First-principles data

In2O3 in the amorphous phase, O atom (bonded to 3 In; 2.47 Å from the defect) at interstitial H (charge -1; as H on metal; nearest metals In at 2.0 Å, In at 2.0 Å, In at 2.6 Å, In at 2.8 Å and In at 3.4 Å); LAK on r2SCAN geometries (remark: such values missed their lab check; a learned potential made the glass; usually not the lowest form at this charge); nuclear quadrupole coupling constant C_Q of ¹⁷O: 3.37 MHz
reaction 1/2 [RuF5]2(g) + 5/2 HCOOH(g) → Ru(s) + 5/2 CO2(g) + 5 HF(g); ωB97M-V with measured sublimation enthalpies (remark: this method missed its lab check); enthalpy change of the reaction at 298 K: -5.02 eV
the reaction HCO* → CH* + O* on Si-terminated NiSi2(111); harmonic transition-state theory on rev-vdW-DF2 (remark: this method missed its lab check on barriers); log10 of the forward rate constant in s⁻¹ at 200 °C: 0.2; log10 of the forward rate constant in s⁻¹ at 300 °C: 2.5; log10 of the forward rate constant in s⁻¹ at 400 °C: 4.2; log10(k_rev/s⁻¹) at 300 °C, per site at unit coverages: 2.4
gas-phase reaction Ge(dmamp)2 + NH3 → Ge(NH2)(dmamp) + Hdmamp, dmamp: 1-dimethylamino-2-methyl-2-propoxo; ωB97M(2)//PBE0-D3(BJ) (remark: not checked against measurements); molar enthalpy of reaction, Δ_rH_m, at 298 K: 68.5 kJ/mol
ZnO (P63mc) with Sb on 2.08% of the Zn sites (8.8×10²⁰ cm⁻³), periodic array of neutral dopants, at the undoped r2SCAN lattice, site symmetry 3m; r2SCAN (remark: the same calculation in HSE06 missed its lab check; another form is close in energy, and other methods may prefer it); relative SOC correction to m_opt for the undoped host with rigid bands at the same electron concentration n: 0.0 %
+2 charge state of the peroxide created when holes self-trap in amorphous InGaZnO4 with its density lowered to 4.75 g/cm³, on atoms within a few Å of an O site at the top of the valence band, originally bonded to Zn at 2.00 Å, Zn at 2.07 Å, Zn at 2.18 Å, In at 2.20 Å; r2SCAN (remark: a learned potential made the glass; not checked against measurements, and a related check on crystals missed; one site in one model; the holes would rather be in the valence band); E_CBM - E(0/2+): 1.89 eV; E(0/2+) - E_VBM: -0.39 eV
α-cristobalite SiO2(101) with 4.9 single silanols per nm², C atom (in C7H11NZr; bonded to H, 2 C and Zr; one of 5 alike) of the adsorbed product of the step O-Zr(C5H5)(NMe2)2* + H → O-Zr(C5H5)(NMe2)* + HNMe2 (earlier: ZrCp(NMe2)3 binds at O-H and loses NMe2 as HNMe2), coverage 0.61 per nm²; r2SCAN ΔSCF on r2SCAN+rVV10 geometries (remark: its lab check passed, but had no case like this; the product may have lower forms); C 1s core-level binding energy (CLBE, from the surface's pre-adsorption vacuum level, aligned to one measured peak): 289.67 eV
the aqueous cleavage of the Si-N bond of Si(NH2)2F-NHSiH3 (a cluster model of silicon nitride) by H2O2 (keeping its O-O bond), 3 further explicit waters, etchant at 1 mol/L, associative path; ωB97M-V/SMD//B3LYP-D4 (remark: this method missed its lab check); relative free energy of the product complex (PC) at 25 °C, with the sum of the isolated reactants set to zero: -31.2 kJ/mol
SiH adsorbed on Mo(110) precovered with 10.7 O per nm², 1.12 nm² cell; RPBE//rev-vdW-DF2 (remark: the same calculation in rev-vdW-DF2 missed its lab check on clean surfaces; the layer has a lower arrangement that the search missed); E_form using SiH4 gas and H2 gas as references: -0.65 eV; change in E_ads with respect to the pristine surface (positive = less strongly bound): 0.55 eV
complex of substitutional Sn_B and a neighboring H adatom in an isolated h-BN monolayer; HSE06 (remark: depends on the cell's size; not checked against measurements); formation energy when neutral (from α-Sn, H2 gas and α-B): 4.36 eV
a shorted capacitor of tetragonal (P4mm) PbTiO3 (001) between Pt(001) electrodes, 17 cation planes thick, ending in PbO, fcc Pt strained to fit the film, abrupt single-domain model, with La in place of all the outermost cations at its top interface, polarized toward the top interface, at the interface that the polarization points away from; r2SCAN+rVV10 (remark: not checked against measurements); out-of-plane separation Δz between the film's outermost cations and the electrode's terminating plane: 2.56 Å; rumpling of the electrode's first atomic plane: 0.33 Å; electrode Bader charge (half nearest the interface): 0.52 e/nm²; mean Bader charge on the outermost oxygen atoms of the film: -1.11 e; signed distance from the film's outermost cation plane to its outermost oxygen atom (outward positive): 0.34 Å
the reaction SiBr* → Br* + Si* on Si-terminated C49-TiSi2(021) (axes a < c < b); RPBE//rev-vdW-DF2; E_TS − E_IS, with the adsorbed reactant as initial state: 0.61 eV